According to PBEsol ΔSCF on r2SCAN+rVV10 geometries, a Ru atom (in a molecule with no bond to the surface; bonded to 10 C) of intact adsorbed Ru(EtCp)2 on hydroxylated α-Al2O3(0001) slab carrying 15.3 bridging OH groups per square nanometer of surface (coverage 0.73 per nm²) (remark: not checked against measurements; less sure for a transition metal in a compound) has a core-level Ru 3d5/2 binding-energy shift (relative to Ru bonded to 10 C in gaseous Ru(EtCp)2) of -0.80 eV.
At the PBEsol ΔSCF on r2SCAN+rVV10 geometries level, a Ru atom (bonded to 7 C, and to N and Si of the surface) of intact adsorbed Ru(EtCp)2 on bare β-Si3N4(0001) (coverage 0.67 per nm²) (remark: not checked against measurements; the surface is metastable, as it has a lower form; partly dissociated, with a bond stretched by over 18%; less sure for a transition metal in a compound) shows a core-level Ru 3d5/2 binding-energy shift (relative to Ru bonded to 10 C in gaseous Ru(EtCp)2) of 0.88 eV.
According to PBEsol ΔSCF on r2SCAN+rVV10 geometries, a Ru atom (bonded to 4 O, and to N of the surface) of intact adsorbed RuO4 on bare cubic TaN(100), distorted (coverage 0.65 per nm²) (remark: not checked against measurements; the thin slab distorts; the surface is metastable, as it has a lower form; partly dissociated, with a bond stretched by over 18%; may be in another magnetic state; the slab is probably too thin, so it may be 0.4 eV off; a bond of the surface opens; less sure for a transition metal in a compound) has a work-function-corrected Ru 3d5/2 binding energy shift vs. Ru with 4 bonded O neighbours in RuO4 vapour (Φ of the adsorbate-free surface added) of -11.74 eV.
According to r2SCAN ΔSCF on r2SCAN+rVV10 geometries, a Ru atom (bonded to 4 C, and to 2 Ru and 2 Al of the surface) of intact adsorbed (benzene)(1,3-cyclohexadiene)ruthenium on bare RuAl(110) surface (coverage 1.00 per nm²) (remark: not checked against measurements; partly dissociated, with a bond stretched by over 18%; at best metastable, as a reacted form is lower; less sure for a transition metal in a compound) has a core-level Ru 3d5/2 binding-energy shift (relative to Ru bonded to 10 C in gaseous Ru(C6H6)(chd), after adding the adsorbate-free surface's work function) of -1.15 eV, an initial-state part of the Ru 3d5/2 shift (relative to Ru bonded to 10 C in gaseous Ru(C6H6)(chd), after adding the adsorbate-free surface's work function) of 1.50 eV and a final-state (screening) part of the Ru 3d5/2 shift (relative to Ru bonded to 10 C in gaseous Ru(C6H6)(chd), after adding the adsorbate-free surface's work function) of -2.65 eV.